Computed values

PET-MAD scaled to r²SCAN+rVV10, in a cluster expansion on structures that the potential relaxed and DFT didn't gives BaSi3P2S4 in C2 (pair: P S) (remark: or higher) a disordering temperature T_dis (DFT-scaled MLIP-CE) of 4000 K and a DFT-scaled temperature for complete loss of chemical long-range order from an MLIP cluster expansion (CE) of 4000 K.